We ran PET-MAD (a learned potential) on a (10-13) grain boundary in Ru with C in hole 1, in a 3-fold cell and found that its segregation energy per defect is -1.21 eV and its excess volume is 0.169 Å. When a Σ3(112) grain boundary in Mo with O in hole 3 is calculated with LDA (SIESTA, unrelaxed, basis: double-ζ polarised), the specific resistance is 0.9075 fΩ m². When a Σ3(112) twin boundary in Ir with B occupying interstitial position 1 is calculated with LDA (CP2K, unrelaxed, basis: double-ζ polarised), the specific resistance is 0.5817 fΩ m². When O hopping along C(for Si²⁺)-Ge(for Si³⁺)-O at a Si(001)/SiO2 interface, model B (entry 16: Si-Si 2.32 Å, Si-O-Si 138°) at -4.0% strain with charge +1 is calculated with HSE06, the formation energy relative to the atom in crystalline Si and a host with the same charge is -0.0984 eV and the energy change in the hop is 5.05 eV. We ran PET-MAD (a learned potential, unrelaxed) on a-Ti0.50Si0.50/Si contact sample #2 with Si-site Ga in the film (site #5, neighbors 6 × Ti, 3 × Si) and found that its segregation energy from the bulk is 0.218 eV. We ran r2SCAN (CP2K, on a learned potential's structure) on a (10-11) GB in Ru with C and O interstitials at sites 1 and 3 respectively and found that its specific resistance is 1.191 fΩ m². We ran a tunnelling model on r2SCAN (VASP, relaxed) on S in a void of the film (site 1, with 6 Si as neighbours) at a contact of amorphous Ti0.50Si0.50 on Si, wide sample 9 and found that its log10 of the contact resistivity in Ω cm² is -9.22. We ran r2SCAN (VASP, four layers) on oxygen on a monolayer of Mo on Pt(111) and found that its O adsorption energy at 1/4 ML is -4.37 eV, its O adsorption energy from 1/4 to 1/2 ML is -4.37 eV, its O adsorption energy from 1/2 to 1 ML is -4.00 eV, its change in work function at 1/4 ML is -0.30 eV and its upright O vibration at 1/4 ML is 523 cm⁻¹. When Ga substituting for Si in atomic plane 3 of the interface between amorphous Ti0.50(Si,Ge)0.50 and Si0.5Ge0.5 (site 2, coordinated by 1 Ge and 3 Si, sample 13) is calculated with PET-MAD (a learned potential, unrelaxed), the segregation energy from the bulk is -0.0155 eV. When the iridium (111) surface with adsorbed O from an O2 exposure of 10 × 10⁻⁶ Torr·s at 700 K is calculated with kinetic Monte Carlo on r2SCAN (VASP), the oxygen coverage is 0.28 ML. When a (10-14) grain boundary in Ru is calculated with LDA (CP2K, on a learned potential's structure), the specific resistance is 0.6066 fΩ m². When an O adlayer on a monolayer Ru film on Rh(111) under an imposed strain of -2% is calculated with PET-MAD (a learned potential), the O adsorption energy at 1/4 ML is -3.62 eV, the O adsorption energy from 1/4 to 1/2 ML is -3.37 eV, the O adsorption energy from 1/2 to 1 ML is -2.31 eV and the upright O vibration at 1/4 ML is 538 cm⁻¹. When the W Σ5(310) grain boundary with Cl at interstitial site 1 is calculated with PET-MAD (a learned potential), the segregation energy per defect is -3.49 eV and the excess volume is 1.10 Å. When C hopping along Si⁰-Si³⁺-O at a Si(111)/SiO2 interface, model A (entry 55: Si-Si 2.34 Å, Si-O-Si 143°) at -8.0% strain is calculated with PET-MAD (a learned potential), the energy change in the hop is 3.37 eV and the migration barrier is 4.18 eV. When amorphous SiO2 (structure E) with Li moving from O via Si⁴⁺ to O-site P (around site 19, Si-O-Si bridge angles 120° and 133°) is calculated with PET-MAD (a learned potential), the energy change in the hop is 0.335 eV and the migration barrier is 0.465 eV. When a Σ9(221) grain boundary in Co with C at interstitial sites 1 and 3 is calculated with PET-OMATPES (a learned potential), the segregation energy per defect is -0.456 eV, the boundary energy is 0.547 J/m² and the excess volume is 0.485 Å.